At the r2SCANh level, orthorhombic aluminum tantalate in #36 (on the lattice of ScTaO4) shows a calculated band gap of 4.85 eV.
According to HSE06@PBE, K2PbSnO3 in C2 (+1% biaxial strain in the (001) plane) (remark: doubtful: the step to a band edge, which was taken from another method's bands, may not hold here) has a calculated band gap of 1.91 eV.